Compound; Space group; System; Method; Remark; Result
RuP3; P-1; (001) surface, 18.1 Å film; PET-MAD-S 1.6+D3(BJ) (machine-learned potential); -; surface energy 2.04 J/m²
Lu2Sc2In2O; Fmmm; -; DFT-PBEsol; doubtful: it relaxed to a cell whose proportions differ from the given one's by over 8%; density of states within about 0.4 eV of the Fermi level 0.512 states/eV per atom
tetragonal Ir2Nb5Zr; P-4m2; -; HSE12s; -; calculated band gap 0.00 eV
rhombohedral Ag3NO3Se; R3c; I dopant on a Se site, 1 out of 4; r²SCAN+rVV10; -; substitution energy 2.57 eV